Simulation summary

- free-standing HfO₂ slab (parent phase: monoclinic P21/c, orientation: (001), cation layers: 6), 2×1 cell, bare, doped with 1 La for Hf and 1 interstitial H per 53 Å² cell, dopants in the outermost cation layer: r2SCAN+rVV10 (remark: this method missed its lab check) segregation energy E_seg relative to the centre of the film (negative if favourable) -3.532 eV per La
- unsupported (100) nanosheet comprising 6 cationic layers of orthorhombic Pca21-ZrO₂, polar axis c, 1×2 cell, bare, doped with 1 La for Zr and 1 interstitial H per 51 Å² cell, dopants in the outermost cation layer: LDA on r2SCAN+rVV10 geometries (remark: the same calculation in r2SCAN+rVV10 missed its lab check; the doped film is only metastable) segregation energy E_seg relative to the centre of the film (negative if favourable) -2.347 eV per La